Computed values

NiAg3 (P63/mmc) by DFT (LDA) → calculated energy band gap 0.00 eV
Cd₅Hg₃S₇Te (#8) by DFT-HSE06 → volume 26.8 A^3/atom
ZrSnSe2Te2 (P-3m1) by r2SCAN+rVV10 → enthalpy of formation -0.78 eV/atom
C₂Fe₂Sm (#139) by DFT-HSE06 → calculated energy band gap 0.00 eV
Cu₃PtRuTa (#8), Cm-type order, 42% pairs of dissimilar atoms by PBEsol+SOC → D(E) averaged from about 0.4 eV below to about 0.4 eV above EF 0.714 states/eV per atom
ZnHfNbC (P2/m) by r2SCAN+SOC → volume 15.2 A^3/atom
O₉Pb₃RuTiZr (#38) by WC → net spin moment 0.13 μB per atom
Cs₂F₆Sn (#225) by DFT-r2SCAN → unit-cell edge length a 9.168 Å, mass density 4.298 g/cm^3, average nearest-neighbor distance 2.259 Å
Ba₂Br₆Cd (#162) by r2SCAN+rVV10 → calculated energy band gap 3.59 eV
Y3ScPt4Ag4 (Cm), +3.6% uniaxial strain along [100], other dimensions held by DFT-r2SCAN → calculated energy band gap 0.00 eV
AgCu3Au3 (I4mm) by DFT-PBEsol → calculated energy band gap 0.00 eV
ordered HfS₁.₅Se₀.₅ (#6) by HSE06+D3(BJ) → calculated smallest valence-to-conduction band gap at the same k-point 1.773 eV
Fe₂MnPd (#225) by DFT-PBEsol (remark: doubtful) → volume 12.4 A^3/atom
Cs2Te5 (C2/m) by DFT-HSE06 → volume 43.8 A^3/atom
Al₂AsInSb₂ (#8) by DFT-HSE06 → calculated smallest valence-to-conduction band gap at the same k-point 1.189 eV
SnV₂ (#63) by DFT-r2SCAN (remark: doubtful: the cells may differ in a second way, such as a distortion that only some of them made, so their differences needn't come from the stated change) → index of refraction at 589 nm 3.854, index of refraction at 193 nm 1.844, imaginary refractive index (193 nm) 2.428
AlCuPtRu (#216) by MACE-MPA-0 (machine-learned potential) → enthalpy of formation -0.16 eV/atom
Co₄Fe₃Mn₃ (#156) by DFT-PBEsol → volume 10.0 A^3/atom
Br₆CsV (#216) by DFT-r2SCAN → enthalpy of formation -1.23 eV/atom
HfZrNi2Au (Cmmm), +1% biaxial strain in the (001) plane by DFT-r2SCAN (remark: doubtful) → D(E) averaged from about 0.2 eV below to about 0.2 eV above EF 0.560 states/eV per atom
N₂NbTiZr₂ (#38) by PET-OMat-S (machine-learned potential) (remark: without LO-TO splitting) → highest-frequency Γ mode without LO–TO splitting 543 1/cm
MgHg4Zn2Te7 (Imm2) by DFT-HSE06 → calculated smallest valence-to-conduction band gap at the same k-point 0.792 eV
D019 MoCo3 (P63/mmc), -3% uniaxial strain along [1-100] by EAM (force field) → ΔE vs. the undeformed cell -54.02 meV per atom, uniaxial stress σ (positive in tension) 3.821 GPa
InN₃W (#26), at the lattice parameters of YWN₃ by DFT-r2SCAN → median of the optical transition energies 4.333 eV
Nb₄Ni₉Ti₂ (#8) by DFT-r2SCAN → D(E) averaged from about 0.4 eV below to about 0.4 eV above EF 0.902 states/eV per atom
NiGe4 (P3121), +1% biaxial strain in the (0001) plane by DFT-r2SCAN → D(E) averaged from about 0.4 eV below to about 0.4 eV above EF 0.362 states/eV per atom, ΔE vs. the undeformed cell 1.676 meV per atom, half-trace of the in-plane stress tensor (compression negative) 1.813 GPa
beta-F₂Kr, at 8 GPa by rVV10 → electron band mass 0.69 m_0
As₂OYb₄ (#139) by DFT-PBEsol → enthalpy of formation -1.95 eV/atom
Al₂C₆Sc (#191), at the lattice parameters of ScAl₂B₆ by DFT-r2SCAN → average nearest-neighbor distance 1.786 Å, ⟨dNN⟩ (C site, 3-fold coordination) 1.755 Å
As₂CoW (#194) by DFT-r2SCAN → mass density 10.99 g/cm^3, average nearest-neighbor distance 2.409 Å, unit-cell edge length a 3.438 Å, c-axis length 11.59 Å, ⟨dNN⟩ (As site, 6-fold coordination) 2.462 Å
BaCaHN (#186) by DFT-HSE06 → lowest photon energy hν with α ≥ 10 μm⁻¹ 2.992 eV, power reflection coefficient at 589 nm 18.81 %, index of refraction at 589 nm 2.532, imaginary refractive index (589 nm) 0.000, index of refraction at 193 nm 1.573, imaginary refractive index (193 nm) 1.307
Pb4SSe2Te (Cmmm) by DFT-HSE06 → volume 29.9 A^3/atom